Simulation summary

| crystal | symmetry | theory | absorption cross section per particle volume (C_abs/V) for a small sphere immersed in water, 400 to 700 nm [μm²/μm³] | absorption cross section per particle volume (C_abs/V) for a small sphere immersed in water, 700 to 1350 nm [μm²/μm³] |
|---|---|---|---|---|
| In2RuNiLa6 | R-3 | r²SCAN | 18 | 5.3 |
| Ba2ScZn3Sn4 | P-4m2 | r²SCAN | 14 | 6.3 |